DFT results

polar orthorhombic HfO2 in Pca21, O–Si complex (O_i–Si_Hf), charge +1, spin 1/2, about C1 symmetry, nucleus: O with 1 Si at 1.89 Å and 2 Hf at 2.09 to 2.17 Å, 2.39 Å from the atom with the most spin / DD-PBE0 on HSE06 geometries (remark: the electron may be partly the host's own) / a_iso(¹⁷O): -4.66 MHz / uniaxial hyperfine constant b of the oxygen-17 nucleus (A∥ = a + 2b): -8.19 MHz / ¹⁷O quadrupole coupling constant: -3.39 MHz / integrated spin magnetization in the atom's Voronoi volume: 0.045 electrons